DFT results

At the r2SCAN+U level, a (010)-oriented Ba2MoO5 surface (Pna2_1) (against: GaAs) (remark: about 1.0 eV more on a face of like energy) shows a semilocal ionization energy of 4.04 eV and a semi-local DFT electron affinity (EA) of 0.87 eV.

According to r2SCAN+rVV10, a (010)-oriented H2SiCO surface (Cmc2_1) has a surface energy γ of 0.11 J m-2.

At the r²SCAN level, Sr7CuPd8F48 (P-1) (remark: the magnetic order is undecided) shows a maximum local moment m_max of 0.77 μ_B and a μ_0M of 0.01 T.

According to the study of doping limits (r2SCAN, against HSE06's band edges), TlScTeO6 (P321) has an E_pin(p-type) − E_VBM of 1.64 eV and an n-type doping limit below the CBM of -0.77 eV.

At the r²SCAN level, a (010)-oriented TiNbCoNiSi2 surface (Pmc2_1) (no spin) shows a surface energy γ of 2.85 J m-2.

According to r²SCAN, FeAsP (P2_12_12_1) has a magnetization M of 0.00 Bohr magnetons per atom.

According to RPBE, a (001)-oriented Ac2Pd6Si surface (P4mm) (remark: on the AcPd side of (001), C next to Ac and Pd, O to Ac) has a DFT-RPBE CO2 dissociation barrier relative to the adsorbed molecule of 0.92 eV and a RPBE transition-state energy for CO2 dissociation of -0.42 eV.

According to r2SCAN+rVV10, K2InAlSe4 (I-42m) has a B_0 of 29 GPa.

According to r2SCAN+rVV10, (CO2)(TeF6) (P-1) has a ΔE_f of -1.98 eV/atom.

At the B3LYP level, Li7Ge2B3O12 (I-4) shows a volume of 8.8 Å³ per atom.

According to r²SCAN, Ag12RhWO8(PO4)2 (F23) has a ΔE_f of -0.91 eV/atom.

According to r²SCAN, Sc4Hf3Zr2C6N2HF (R3m) has a ΔE_f of -1.44 eV/atom.